Computed values

At the r2SCAN+rVV10 level, the etch step (*O)SiF3 + HF(g) + H2O(g) → *OH + H2O(g) + SiF4(g) (HF breaking the last Si-O back bond, with H2O as the proton's relay; once the site has reacted with 2 HF) on non-crystalline SiO2 bearing 4.1 fluorine atoms per nm² (Si site with initial Si-F bond lengths of 1.56, 1.57 and 1.57 Å and Si-O of 1.60 Å, cleavage of the 1.60 Å bond, 1.45 nm² surface cell) (remark: this method missed its lab check on barriers; a higher saddle may lie on the way; one patch of a glass that a learned potential made; one site of one small amorphous model; the saddle covers only part of the step; the saddle may be that of another motion; the surface is metastable, as it has a lower form) shows a reaction barrier measured from the adsorbed initial state of 0.66 eV, a transition-state energy minus the sum of the isolated reactant energies of -0.56 eV, an E(TS) − E(adsorbed products) of 0.49 eV and an overall energy barrier (largest increase from any state to a subsequent one, including desorption) of 1.21 eV.
According to HSE06-D3(BJ)//r2SCAN+rVV10, the reaction SiH2Cl* → SiH2* + Cl* (decomposition of an adsorbed fragment; the group's Cl moves to a surface Ge atom that is three or more bonds from its site, and its Si atom bonds to a surface Ge atom that is two bonds from its site) at the two atoms of one dimer (Ge-SiH2Cl and Ge-Cl) on otherwise clean Ge(001)-2×1 at ε∥ = −1.5% (2.48 nm² surface cell) (remark: r2SCAN+rVV10 missed its lab check on barriers; a state with two lone dangling bonds may have a lower, spin-polarized form; the reference surface relaxed to a lower form) has an activation energy barrier (E_a) of 1.22 eV and an activation energy of the reverse reaction of 0.73 eV.